First-principles data

Al2SrBa2Si2 [No. 71] / r2SCAN / number of 5p electrons per barium atom in filled states 6.0 / centroid of the occupied Ba 5p PDOS (EF = 0) -14.16 eV / number of 3p electrons per aluminum atom in filled states 2.6 / centroid of the occupied Al 3p PDOS (EF = 0) -2.66 eV / number of 3p electrons per silicon atom in filled states 3.8 / centroid of the occupied Si 3p PDOS (EF = 0) -1.98 eV
TaHfScO6 [No. 102] / r2SCAN / number of 2p electrons per oxygen atom in filled states 4.9 / VBM-referenced center of mass of the occupied O 2p partial DOS -2.48 eV
AlIn2F9 [No. 150] / r2SCAN / magnitude of the Al quadrupole coupling constant 0.459 MHz / highest nuclear quadrupole resonance frequency of aluminum 0.138 MHz
In2RuZr6 [No. 189] / r2SCAN / reflectivity at 450 nm 50 % / reflectivity at 550 nm 49 % / reflectivity at 633 nm 50 % / reflectivity at 650 nm 51 %
Cs6Te2Se [Immm] / HSE06 / calculated min. direct gap 2.74 eV / calculated band gap with SOC 2.49 eV / calculated smallest direct gap including spin–orbit coupling (SOC) 2.59 eV
MgSi [Cmcm] / r2SCAN / real permittivity ε′ at 633 nm 16 / imaginary part of the dielectric constant at a wavelength of 633 nm 14
MoP2O7 [P21] / r2SCAN+U / effective valence band density of states (300 K) 8.2e+20 cm⁻³ / energy separation to the next valence band of the same spin 0.00 eV / energy spacing ΔE between the α- and β-spin valence-band tops 1.38 eV
RhAlCdS4 [No. 91] / r2SCAN + spin-orbit coupling / r2SCAN band gap with spin-orbit coupling 1.81 eV